First-principles data

Calculations on the tetragonal TaMoN (001)/monoclinic Sc2Si2O7 (010) interface with r²SCAN+rVV10 yield a shortest interatomic distance across the interface of 2.09 Å and an interfacial dipole shift of 0.489 eV.
Calculations on P6/mmm LaCu2(10-11) on Fm-3m KF(100) with r²SCAN+rVV10 yield a shortest interatomic distance across the interface of 2.60 Å and an interfacial dipole shift of 2.91 eV.